Calculated properties

With ωB97X-D3(BJ), we obtain for gaseous LaMe⁺ (doublet, cation of: methyllanthanum) a La-C distance of 2.367 Å. Calculations on gaseous La(vinyl)Cl2 (name: dichloro(vinyl)lanthanum) with ωB97X-D3(BJ) yield a La-C distance (center to ligand) of 2.431 Å, a La-Cl distance (center to ligand) of 2.613 Å, a C-La-Cl angle of 115 degrees and a Cl-La-Cl angle of 122 degrees. With ωB97X-D3(BJ), we obtain for gaseous LaMe2⁺ (singlet, cation of: dimethyllanthanum) a La-C distance (center to ligand) of 2.405 Å and a C-La-C angle of 105 degrees.